Calculated properties

1. stannite Cu2MnSnSe4, (110) surface plane, Cu2Se2-terminated, with MnSnSe2 beneath, from the bulk band edges: HSE06 hybrid DFT valence band maximum below the vacuum level 5.79 eV
2. ScInTe3 (#36), tellurium-on-indium antisite (TeIn): r2SCAN+rVV10 with HSE06 band edges zero-phonon line energy E_ZPL for capture of a hole by the defect with charge -1 0.59 eV, lattice reorganization energy λ (h⁺ capture, initial q = -1) 0.35 eV, average phonon energy ⟨ħω⟩ for hole trapping at a defect of charge -1 12 meV, HR factor S, lower limit (h⁺ capture, charge state -1) 28.6, classical activation energy for non-radiative capture of a hole by the defect with charge -1 0.04 eV